Calculated properties

Task: estimate the HSE06 hybrid DFT result for the (110) surface of VPt4 [I4/m] (13.0 Å film) (remark: doubtful: it includes the strain energy of another functional's geometry).
Answer: γ_surf 2.32 J/m²